{"formula": "bare Mo(110)", "case": "band of the symmetric Mo-Si stretch of SiH bonded to four Mo (one mode per cell) at the reacting site after the step SiH3* → SiH2* + H* (earlier: SiH4 dissociates at its bond to H), 1.1 nm² cell", "xc": "GGA-PBEsol", "remark": "such values missed their lab check in r2SCAN+rVV10; the product may have lower forms", "harmonic wavenumber [cm-1]": 377}
{"formula": "hydroxylated (-111) surface of monoclinic HfO2 with 2.3 terminal OH/nm² and 2.3 bridging OH/nm²", "case": "band of the bend of OH bonded to two Hf (mixed with the Hf-O stretch of OH bonded to two Hf; the lower in wavenumber of 2 such; one mode per cell) at the reacting site before the step O-HfCl3* + H2O → O-HfCl2(OH)* + HCl (earlier: HfCl4 binds at O-H and loses Cl as HCl), cell area 1.3 nm²", "xc": "r²SCAN+rVV10", "remark": "such values missed their lab check in r2SCAN+rVV10", "harmonic wavenumber [cm-1]": 490, "harmonic wavenumber with D in place of H [cm-1]": 384}
{"formula": "Ta (tantalum)", "sg": "Im-3m, No. 229", "case": "kink in the step along [001] on the (110) surface, vicinal model: unreconstructed (14 7 -1), interkink distance = 11.5 Å, terrace width = 7.0 Å, Ta site average for coordination 13 within 3.41 Å", "xc": "GGA-PBEsol", "outward displacement from the bulk site (normal to the vicinal surface) [Å]": -0.05, "mean change in its bond lengths from the bulk [%]": -1.0, "centre of its occupied d states (relative to the Fermi level) [eV]": -1.85}
{"formula": "solid Dy(thd)3(bipy)", "case": "2 formula units per primitive cell of the P-1 molecular crystal", "xc": "rev-vdW-DF2", "mean Dy-O bond length [Å]": 2.316, "mean Dy-N bond length [Å]": 2.575, "shortest intermolecular H-H contact [Å]": 2.03, "shortest intermolecular C-H contact [Å]": 2.69, "shortest intermolecular C-C contact [Å]": 3.38}